Computed values

rev-vdW-DF2 run on In_2 cluster on the hydroxylated (-111) surface of monoclinic HfO2 with 2.3 nm⁻² terminal OH and 2.3 nm⁻² bridging OH, most stable structure located, not reacted with the substrate (remark: the same calculation in r2SCAN+rVV10 missed its lab check) finished: binding energy per atom relative to isolated adatoms (positive = bound) = 0.19 eV, detachment energy of one atom to an isolated adatom = 0.38 eV, cohesive energy per atom of the adsorbed cluster, including its bonding to the surface, vs. free atoms (positive = bound) = 1.56 eV
r2SCAN+rVV10 run on 6-atom In nucleus on an Ag(111) substrate, most stable structure located, not reacted with the substrate (remark: this method missed its lab check; a larger cell may hold a lower, longer shape) finished: binding energy per atom relative to isolated adatoms (positive = bound) = 0.37 eV, detachment energy of one atom to an isolated adatom = 0.58 eV, cohesive energy per atom of the adsorbed cluster, including its bonding to the surface, vs. free atoms (positive = bound) = 2.78 eV, energy required to break up into separate 4- and 2-atom clusters on the surface = 0.91 eV, energy required to break up into separate 3- and 3-atom clusters on the surface = 0.96 eV
r2SCAN+rVV10 run on Fe5 cluster on freestanding monolayer MoS2 with one in 16 top S atoms missing, most stable structure located, not reacted with the substrate (remark: this method missed its lab check; each separated part has a vacancy of its own) finished: binding energy per atom relative to isolated adatoms (positive = bound) = -0.32 eV
GGA-PBEsol run on Sn5 adsorbed on single-layer 1T-PtSe2, most stable structure located, not reacted with the substrate (remark: the same calculation in r2SCAN+rVV10 missed its lab check) finished: binding energy per atom relative to isolated adatoms (positive = bound) = 0.97 eV, detachment energy of one atom to an isolated adatom = 1.42 eV, energy required to break up into separate 3- and 2-atom clusters on the surface = 1.98 eV
HSE06+D3(BJ)//r2SCAN+rVV10 run on cluster of 4 rhenium atoms on the otherwise adsorbate-free (110) face of rutile TiO2, most stable structure located, not reacted with the substrate (remark: the same calculation in r2SCAN+rVV10 missed its lab check; rests on an intact structure that is metastable against reacting with the surface; the program warned about an electronic state; depends on the slab's thickness) finished: binding energy per atom relative to isolated adatoms (positive = bound) = 2.57 eV, cohesive energy per atom of the adsorbed cluster, including its bonding to the surface, vs. free atoms (positive = bound) = 4.44 eV, energy required to break up into separate 2- and 2-atom clusters on the surface = 2.53 eV
r2SCAN+rVV10 run on Nb_3 on Ru(0001)-(2×2)-O (0.25 ML, hcp sites), putative ground state, reactive adsorption included (remark: this method missed its lab check; it reacts with the surface, and a lower structure may well be missing; a larger cell may hold a lower, longer shape; the slab's magnetism may be an artefact) finished: binding energy per atom relative to isolated adatoms (positive = bound) = 1.07 eV, formation energy per atom with respect to bulk metal = -1.57 eV, cohesive energy per atom of the adsorbed cluster, including its bonding to the surface, vs. free atoms (positive = bound) = 8.33 eV
RPBE run on In_2/θ-TaN(0001):NH (1 ML, on the next N sites), most stable structure located, not reacted with the substrate (remark: the same calculation in r2SCAN+rVV10 missed its lab check; an idealized termination) finished: binding energy per atom relative to isolated adatoms (positive = bound) = -0.13 eV, detachment energy of one atom to an isolated adatom = -0.26 eV, cohesive energy per atom of the adsorbed cluster, including its bonding to the surface, vs. free atoms (positive = bound) = 1.04 eV
r2SCAN+rVV10 run on Nb_3 cluster on Mo(110) with a 1/2 ML (2×1) O overlayer in threefold hollows, putative ground state, reactive adsorption included (remark: this method missed its lab check; it reacts with the surface, and a lower structure may well be missing) finished: binding energy per atom relative to isolated adatoms (positive = bound) = 1.33 eV, formation energy per atom with respect to bulk metal = -0.06 eV, cohesive energy per atom of the adsorbed cluster, including its bonding to the surface, vs. free atoms (positive = bound) = 6.82 eV